Computed values

added Ba atom in a-Si2N2O, charge state q = +2, lowest-energy site per supercell, averaged over supercells / r²SCAN (remark: this method missed its lab check; a learned potential made the glass) / minimum interatomic distance to Ba 2.59 Å